{"formula": "Hf4ZnSnC2", "sg": "P-6m2", "xc": "r2SCAN meta-GGA", "atomic volume [A^3/atom]": 17}
{"formula": "CaAg4In4", "sg": "I4/m, tetragonal", "xc": "r2SCAN meta-GGA", "mean Bader effective charge QB of Ca [e]": 1.42, "mean Bader effective charge QB of Ag [e]": -0.45, "mean Bader effective charge QB of In [e]": 0.10}
{"formula": "Ba8As5Cl", "sg": "I-4, tetragonal", "xc": "r²SCAN+rVV10 shifted to the HSE06 gap", "calculated E_onset − Eg [eV]": 0.03, "optical absorption edge at 10 μm⁻¹ (direct transitions only) [eV]": 2.21, "absorption coefficient at 589 nm from direct transitions [per μm]": 6.4, "theoretical maximum power conversion efficiency of a 0.5 μm thick solar cell from direct absorption [%]": 28.2}
{"formula": "FrEuZnTe3", "sg": "Cmcm, orthorhombic", "xc": "r²SCAN+rVV10", "net magnetization [μB per atom]": 0.0}
{"formula": "ScNiAlN", "sg": "P4/nmm, tetragonal", "xc": "r2SCAN meta-GGA", "CIE L*": 69, "redness (a*)": -3, "b* (CIELAB color)": 2, "C*ab": 4}
{"formula": "Gd2IrPb", "sg": "P4/mmm, tetragonal", "case": "193Ir Mössbauer parameters", "xc": "r2SCAN meta-GGA", "isomeric shift of iridium referred to Ir metal [mm/s]": 1.81}
{"formula": "HfCo4In", "sg": "F-43m, cubic", "xc": "r2SCAN meta-GGA", "CIE L*": 81, "redness (a*)": 2, "b* (CIELAB color)": 4, "C*ab": 4}
{"formula": "AgTi4S8", "sg": "C2/m, monoclinic", "xc": "r2SCAN meta-GGA", "Ag 4d PDOS per atom integrated over occupied states": 9.7, "EF-referenced center of mass of the occupied Ag 4d partial DOS [eV]": -4.24, "Ti 3d PDOS per atom integrated over occupied states": 2.7, "EF-referenced center of mass of the occupied Ti 3d partial DOS [eV]": -3.65, "S 3p PDOS per atom integrated over occupied states": 4.6, "EF-referenced center of mass of the occupied S 3p partial DOS [eV]": -3.65}